Q: What does r2SCAN+rVV10 give for a gain peak (mostly the Si-H stretch of SiH bonded to three Si; the higher in wavenumber of 2 such) in the infrared difference spectrum (after less before, reacting groups only, field normal to the surface, 20 cm-1 line width) of the step Si-H* + SiMe3(NMe2) → Si-SiMe3* + HNMe2 on H-passivated Si(110) surface with one H bonded to each top-layer Si (supercell cross-section 1.3 nm²) (remark: not checked against measurements; the product may have lower forms)?
A: The IR intensity gain per cell, expressed as a single line of equal peak height is 2.4 km/mol.

Task: estimate the r2SCAN+rVV10 result for a gain peak (mostly the rock of CH3 bonded to N) in the infrared difference spectrum (after less before, reacting groups only, field normal to the surface, 20 cm-1 line width) of the step B-O-H* + Hf(NMe2)4 → B-O-Hf(NMe2)3* + HNMe2 (earlier: BCl3 binds at O-H and loses Cl as HCl, then H2O replaces the grafted group's Cl with OH, releasing HCl (twice)) on α-cristobalite SiO2(101) surface with 4.9 single silanol groups per nm² (supercell cross-section 1.6 nm²) (remark: not checked against measurements; the product may have lower forms).
Answer: IR intensity gain per cell, expressed as a single line of equal peak height 25 km/mol

Q: What does r2SCAN+rVV10 give for a gain peak (mostly the umbrella of CH3 bonded to Al) in the infrared difference spectrum (after less before, reacting groups only, field normal to the surface, 20 cm-1 line width) of the step AlMe3 → AlMe2* + Me* on Ru(0001) surface with a (2×2) overlayer of O in hcp hollows at 0.25 ML coverage (supercell cross-section 1.0 nm²) (remark: not checked against measurements; the product may have lower forms)?
A: The IR intensity gain per cell, expressed as a single line of equal peak height is 5.0 km/mol.

Task: estimate the r2SCAN+rVV10 result for a gain peak (mostly the antisymmetric C-H stretch of CH3 bonded to Si) in the infrared difference spectrum (after less before, reacting groups only, field normal to the surface, 20 cm-1 line width) of the step O-H* + O-SiMe2(NMe2)* → (O)2SiMe2* + HNMe2 (earlier: SiMe2(NMe2)2 binds at O-H and loses NMe2 as HNMe2) on amorphous InGaZnO4 with 6.9 OH per nm² (1.2 nm² cell) (remark: not checked against measurements; one small patch, and a learned potential made the glass; the product may have lower forms).
Answer: IR intensity gain per cell, expressed as a single line of equal peak height 3.9 km/mol